Dy2O2Te(103) (I4/mmm)/MgGeO3(110) (C2/c) heterojunction
functional: r²SCAN+rVV10 with HSE06 band edges
remark: 4f levels left out
valence-band offset (Dy2O2Te minus MgGeO3): 3.47 eV
conduction-band offset (Dy2O2Te minus MgGeO3): 0.556 eV

CuAlO2(01-12) (R-3m)/Ga2O3(100) (C2/m) heterojunction
functional: r²SCAN+rVV10 with HSE06 band edges
valence-band offset (CuAlO2 minus Ga2O3): 3.04 eV
conduction-band offset (CuAlO2 minus Ga2O3): 2.37 eV

CdS(10-10) (P6_3mc)/CdCN2(01-12) (R-3m) heterojunction
functional: r²SCAN+rVV10 with HSE06 band edges
valence-band offset (CdS minus CdCN2): -0.265 eV
conduction-band offset (CdS minus CdCN2): -1.67 eV

R-3m BaTiF6(10-10) on Pca21 HfO2(100)
functional: r²SCAN+rVV10 with HSE06 band edges
valence-band offset (BaTiF6 minus HfO2): -2.55 eV
conduction-band offset (BaTiF6 minus HfO2): -1.95 eV

Pm-3m ScF3(110) on I-42d CuInSe2(110)
functional: r²SCAN+rVV10 with HSE06 band edges
valence-band offset (ScF3 minus CuInSe2): -5.87 eV
conduction-band offset (ScF3 minus CuInSe2): 2.18 eV

RbO(011) (Immm)/Al2O3(100) (C2/m) heterojunction
functional: r²SCAN+rVV10 with HSE06 band edges
valence-band offset (RbO minus Al2O3): 4.45 eV
conduction-band offset (RbO minus Al2O3): 1.31 eV

Ge(110) (Fd-3m)/Cu3TaTe4(110) (P-43m) heterojunction, fit 2
functional: r²SCAN+rVV10 with HSE06 band edges
valence-band offset (Ge minus Cu3TaTe4): 0.616 eV
conduction-band offset (Ge minus Cu3TaTe4): -0.346 eV

Pnma BaCl2(001) on P42/mnm SnO2(100), fit 2
functional: r²SCAN+rVV10 with HSE06 band edges
valence-band offset (BaCl2 minus SnO2): 0.558 eV
conduction-band offset (BaCl2 minus SnO2): 3.96 eV

Ar(100) (Fm-3m)/InPO4(011) (Cmcm) heterojunction
functional: r²SCAN+rVV10 with HSE06 band edges
valence-band offset (Ar minus InPO4): -2.24 eV
conduction-band offset (Ar minus InPO4): 3.64 eV

ZnF2(100) (P4_2/mnm)/SrTiO3(110) (Pm-3m) heterojunction
functional: r²SCAN+rVV10 with HSE06 band edges
valence-band offset (ZnF2 minus SrTiO3): -1.89 eV
conduction-band offset (ZnF2 minus SrTiO3): 0.930 eV

AlSb(110) (F-43m)/RbLaS2(10-14) (R-3m) heterojunction
functional: r²SCAN+rVV10 with HSE06 band edges
valence-band offset (AlSb minus RbLaS2): 2.23 eV
conduction-band offset (AlSb minus RbLaS2): 0.354 eV

I41/amd ScPO4(100) on P42/mnm TiO2(110)
functional: r²SCAN+rVV10 with HSE06 band edges
valence-band offset (ScPO4 minus TiO2): -1.47 eV
conduction-band offset (ScPO4 minus TiO2): 1.86 eV

I41/a SrMoO4(001) on I-4 Cu2ZnSnS4(001), fit 2
functional: r²SCAN+rVV10 with HSE06 band edges
valence-band offset (SrMoO4 minus Cu2ZnSnS4): -3.46 eV
conduction-band offset (SrMoO4 minus Cu2ZnSnS4): 0.396 eV

ZnGeN2(010) (Pna2_1)/MgSiN2(010) (Pna2_1) heterojunction, fit 2
functional: r²SCAN+rVV10 with HSE06 band edges
valence-band offset (ZnGeN2 minus MgSiN2): 0.615 eV
conduction-band offset (ZnGeN2 minus MgSiN2): -1.71 eV

NdS2(100) (P2_1/c)/MgSe(100) (Fm-3m) heterojunction
functional: r²SCAN+rVV10 with HSE06 band edges
remark: 4f levels left out
valence-band offset (NdS2 minus MgSe): -0.169 eV
conduction-band offset (NdS2 minus MgSe): -1.69 eV

PbTiO3(100) (P4mm)/Na2O(110) (Fm-3m) heterojunction
functional: r²SCAN+rVV10 with HSE06 band edges
valence-band offset (PbTiO3 minus Na2O): 0.891 eV
conduction-band offset (PbTiO3 minus Na2O): 0.156 eV

I4/mmm Ba4Sb2O(001) on Fd-3m Si(110), fit 2
functional: r²SCAN+rVV10 with HSE06 band edges
valence-band offset (Ba4Sb2O minus Si): -0.464 eV
conduction-band offset (Ba4Sb2O minus Si): -0.624 eV

NaAlF4(010) (Cmcm)/ZnO(11-20) (P6_3mc) heterojunction
functional: r²SCAN+rVV10 with HSE06 band edges
valence-band offset (NaAlF4 minus ZnO): -3.54 eV
conduction-band offset (NaAlF4 minus ZnO): 3.23 eV

YOF(0001) (R-3m)/NaLuS2(0001) (R-3m) heterojunction
functional: r²SCAN+rVV10 with HSE06 band edges
valence-band offset (YOF minus NaLuS2): -2.55 eV
conduction-band offset (YOF minus NaLuS2): 0.857 eV

BaTiO3(100) (Amm2)/CaZn2P2(0001) (P-3m1) heterojunction
functional: r²SCAN+rVV10 with HSE06 band edges
valence-band offset (BaTiO3 minus CaZn2P2): -3.33 eV
conduction-band offset (BaTiO3 minus CaZn2P2): -1.31 eV

KMnF3(100) (Pm-3m)/NaBr(100) (Fm-3m) heterojunction
functional: r²SCAN+rVV10 with HSE06 band edges
valence-band offset (KMnF3 minus NaBr): -0.125 eV
conduction-band offset (KMnF3 minus NaBr): -0.386 eV

BaB2Se6(001) (Cmce)/MoTe2(0001) (P6_3/mmc) heterojunction
functional: r²SCAN+rVV10 with HSE06 band edges
valence-band offset (BaB2Se6 minus MoTe2): -0.923 eV
conduction-band offset (BaB2Se6 minus MoTe2): 0.459 eV

Pnma Sr2Ge(100) on R-3c ScBO3(10-11)
functional: r²SCAN+rVV10 with HSE06 band edges
valence-band offset (Sr2Ge minus ScBO3): 4.82 eV
conduction-band offset (Sr2Ge minus ScBO3): -0.712 eV

Lu2O3(110) (Ia-3)/Dy2O3(110) (Ia-3) heterojunction
functional: r²SCAN+rVV10 with HSE06 band edges
remark: 4f levels left out
valence-band offset (Lu2O3 minus Dy2O3): 0.0747 eV
conduction-band offset (Lu2O3 minus Dy2O3): 0.299 eV